DFT results

With r²SCAN, we obtain for Ba2NdBiO6 (P21/c) an O2 release energy of 3.56 eV per molecule and a weight fraction released as O2 in the first step of 2.2 %. Calculations on Ca2(OH)4·3H2O (C2) (compare: mixture) with PBE against the same mixture yield a PBE energy relative to the mixture of competing phases of 11 meV/atom. With r²SCAN, we obtain for NdPt2Zn4 (P42/mnm) a theoretical density of 10.95 g/cm3, an energy relative to competing phases of -25 meV/atom and a total DOS at the Fermi energy of 0.38 per eV per atom. With r²SCAN, we obtain for Sr2Lu4Hg3O11 (R-3m) a ΔEf of -2.67 eV per atom.